{"compound": "La2InSbO7", "space_group": "Imma", "method": "DFT (r2SCAN)", "electron mass (along b) [m_e]": 0.39, "electron mass (along c) [m_e]": 0.40, "electron mass (along a) [m_e]": 0.41}
{"compound": "yttrium silver germanide Y2AgGe3", "space_group": "Fmmm", "method": "DFT (r2SCAN)", "nearest neighbours (Ge–Ge) [Å]": 2.43, "nearest neighbours (Ag–Ge) [Å]": 2.45, "nearest neighbours (Y–Ge) [Å]": 3.12}
{"compound": "barium calcium copper arsenide BaCaCu2As2", "space_group": "P-3m1", "method": "DFT (r2SCAN)", "interband ε2 (0.5 eV)": 0.17, "interband ε2 (0.75 eV)": 0.08, "interband ε2 (1 eV)": 0.15, "interband ε2 (1.25 eV)": 2.6, "interband ε2 (1.5 eV)": 5.4, "interband ε2 (2 eV)": 15}
{"compound": "chromium tin oxide CrSnO4", "space_group": "I-4m2", "method": "r2SCAN+U", "states at Fermi level with spin-orbit coupling [per eV per atom]": 0.05}